Formula & Symmetry & Functional & Result \\
\hline
HfMo & Imma & DFT-r2SCAN & R at λ = 450 nm 53 %; R at λ = 550 nm 50 %; R at λ = 633 nm 49 %; R at λ = 650 nm 50 % \\
Li4SrYb2P4 & Immm & DFT-r2SCAN & local magnetic moment on Yb 0.19 Bohr magnetons \\
Sn4BiSb & Pmmm & r2SCAN+rVV10 & average QTAIM charge of Sn 0.06 e; average QTAIM charge of Bi -0.04 e; average QTAIM charge of Sb -0.19 e \\
Ba2ZnSb2 & Ibam & r2SCAN+rVV10 & average QTAIM charge of Ba 1.30 e; average QTAIM charge of Zn 0.17 e; average QTAIM charge of Sb -1.39 e \\
AgMn4Se8 & F-43m & DFT-r2SCAN & magnetic moment 1.0 μB/atom \\
Sc2Pd5Pt & Pbam & DFT-r2SCAN & R at λ = 450 nm 69 %; R at λ = 550 nm 60 %; R at λ = 633 nm 54 %; R at λ = 650 nm 52 % \\
La4SiBiSe2 & P2/m & r2SCAN+rVV10 & formation energy -1.7 eV per atom \\
B20 PdGa & - & DFT-r2SCAN & PDOS(EF) of palladium 4d orbitals per eV per atom of Pd 0.18; PDOS(EF) of gallium 4s orbitals per eV per atom of Ga 0.072; PDOS(EF) of gallium 4p orbitals per eV per atom of Ga 0.24 \\
Sc5HfAl3 & P63/mcm & DFT-r2SCAN & magnetic moment 0.1 μB/atom \\
Mn2NbGa & P4/mmm & DFT-r2SCAN & ε2 at 0.5 eV excluding the intraband (Drude) term 21; ε2 at 0.75 eV excluding the intraband (Drude) term 27; ε2 at 1 eV excluding the intraband (Drude) term 23; ε2 at 1.25 eV excluding the intraband (Drude) term 23; ε2 at 1.5 eV excluding the intraband (Drude) term 25; ε2 at 2 eV excluding the intraband (Drude) term 25 \\
Fr4Ca3Cl10 & I4/mmm & r2SCAN+rVV10 & conduction-band effective mass 0.51 m0 \\
Y4Rh3Ir & P4/mmm & DFT-r2SCAN & real part of the dielectric constant at a wavelength of 633 nm -6.3; imaginary relative permittivity (2nk) at 633 nm 9.3 \\
C20H20F6O4PS8 & P-1 & r2SCAN+rVV10 & σ_abs/V for a small spherical nanoparticle in water at λ = 400–700 nm 4.6 μm²/μm³; σ_abs/V for a small spherical nanoparticle in water at λ = 700–1350 nm 3.1 μm²/μm³ \\
CaLaY2 & R3m & DFT-r2SCAN & wavelength of the dip in R(λ) 610 nm; reflectance at the dip 56 % \\
Sm2Cu(SO4)2(TeO3)2 & P-1 & DFT-r2SCAN & formation energy -2.0 eV per atom \\
Mn3Ge5Br16 & Cm & r2SCAN+U+rVV10 & NN Ge–Br separation 2.63 Å; NN Mn–Br separation 2.66 Å \\
PbCrF5 & C2/c & r2SCAN+U & average QTAIM charge of Pb 1.66 e; average QTAIM charge of Cr 2.08 e; average QTAIM charge of F -0.75 e \\
Sr3Pt2Si4 & C2/m & DFT-r2SCAN & mean Sr Bader volume 19.1 Å³; mean Pt Bader volume 31.9 Å³; mean Si Bader volume 22.0 Å³ \\
Co3B7O13Br & F222 & r2SCAN+U & largest spin magnetic moment in an atom-centered sphere 2.60 Bohr magnetons \\
MoMn4Al & F-43m & DFT-r2SCAN & bulk modulus K 93 GPa \\
FePd2Pt & P4/mmm & DFT-r2SCAN & DOS at EF with SOC 0.75 per eV per atom \\
KSrBO3 & P63/mmc & DFT-r2SCAN & mean K Bader volume 19.6 Å³; mean Sr Bader volume 16.9 Å³; mean B Bader volume 1.7 Å³; mean O Bader volume 17.8 Å³ \\
K2Zn3F8 & C2/m & DFT-HSE06 & calculated Eg^dir 6.90 eV; calculated fundamental gap including spin–orbit effects 6.68 eV \\
BaAu5Si2 & Pnma & DFT-r2SCAN & PDOS(EF) of barium 5d orbitals per eV per atom of Ba 0.39; PDOS(EF) of gold 5d orbitals per eV per atom of Au 0.059; PDOS(EF) of silicon 3p orbitals per eV per atom of Si 0.31 \\
TiSiTe6 & C2/m & r2SCAN+rVV10 & splitting of the top two valence bands 0.17 eV \\
AgAs2O6 & C2/c & DFT-r2SCAN & calculated dE_g^dir/d ln V -0.72 eV; slope of ln(magnetic moment) vs. ln(volume) -0.56; hydrostatic bulk modulus 43.8 GPa \\
K2YPaSe4 & P2/m & r2SCAN+rVV10 & Vzz(Y) 0.68 ×10²¹ V/m²; EFG asymmetry parameter η at the Y site 0.09 \\
ordered ScMg0.2Zn0.8 & P4/mmm & DFT-r2SCAN & formation energy -0.3 eV per atom \\
sodium hexafluoroniobate & R-3 & DFT-r2SCAN & NN Nb–F separation 1.90 Å; NN Na–F separation 2.27 Å \\
C10H9Cl2NO3 & P-1 & DFT-HSE06 & calculated Eg^dir 3.11 eV; calculated fundamental gap including spin–orbit effects 3.10 eV \\
Sr3TaN3 & P63/m & DFT-r2SCAN & mean Sr Bader volume 20.0 Å³; mean Ta Bader volume 22.6 Å³; mean N Bader volume 21.8 Å³ \\
Mn2FeSnO6 & P1 & r2SCAN+U & C45 -1.2 GPa; C46 -11.0 GPa; C56 -10.8 GPa \\